r²SCAN+SOC gives the (110) surface of MoRh (P4/mmm) (9.6 Å film) a work function Φ of 4.46 eV.
hybrid DFT (HSE06) predicts that the Cu$_3$Al (11$\bar{2}$0) surface (P3m1, #156) (t$_{film}$ = 5.3 Å) has a work function Φ of 4.13 eV.